DFT results

HSE06+D3(BJ) run on In3GaSb4Se4 (#8) finished: reciprocal of the direction-averaged inverse hole effective mass = 0.613 m₀, G_VRH = 13.90 GPa, E_VRH = 35.40 GPa, largest normal-mode wavenumber at the simulation cell's Brillouin-zone center = 248.3 cm-1, E_mix (ref. InSbSe and GaSbSe, both Pm) = 5.898 meV atom⁻¹, Poisson's ratio from the Hill-averaged bulk and shear moduli = 0.273
PET-OMAD-S (machine-learned potential) run on TaMo5 (#65), +2% biaxial strain in the (001) plane (remark: without LO-TO splitting) finished: top zone-centre optical mode = 248 cm-1